Simulation summary

| crystal | symmetry | case | method | remark | formation energy [eV per atom] |
|---|---|---|---|---|---|
| MoSiAs | P4/nmm | - | MACE-MPA-0 (machine-learned potential) | - | -0.31 |
| ordered Sr0.75Ca0.25F2 | Pm-3m | - | PET-MAD-S 1.6 (machine-learned potential) | - | -4.26 |
| Fe3PtCo4 | P4/mmm | - | MACE-MPA-0 (machine-learned potential) | - | -0.03 |
| Sc3InGa2N6 | Cm | - | GGA-PBE | doubtful: it includes the strain energy of another functional's geometry | -0.86 |
| ordered AlAs0.5P0.5 | P3m1 | P3m1 order with 33% unlike pairs | PET-OMat-S (machine-learned potential) | - | -0.55 |
| SrTiNi2Sb2 | R3m | - | vdW-DF-cx | - | -0.60 |
| ZnSnO3 | R3m | - | r²SCAN+D3(BJ) | - | -1.63 |
| ordered In0.8Al0.2P0.6Sb0.4 | R3m | - | SCAN | doubtful: it includes the strain energy of another functional's geometry | -0.23 |
| RuAg | P-6m2 | - | SCAN | - | 0.60 |
| ordered Zr0.25Ti0.75O2 | C222 | - | SevenNet-l3i5+D3(BJ) (machine-learned potential) | - | -3.11 |
| La3LuO6 | Cm | - | GGA-PBE | - | -3.46 |
| ordered Sn0.5Ge0.5Te | R3m | - | MACE-MPA-0 (machine-learned potential) | - | -0.21 |